| crystal | system | functional | remark | √(C33^D/ρ) [km/s] |
|---|---|---|---|---|
| AlN (wurtzite) | (0001) film, +2% epitaxial strain | r2SCAN+rVV10 | not checked against measurements | 10.72 |
| wurtzite-type Al0.67Sc0.33N doped with zinc on 8.33% of the cation sites and oxygen on 8.33% of the anion sites | no applied stress, one SQS realization with cell contents Al28Sc16Zn4N44O4 | LDA | - | 8.06 |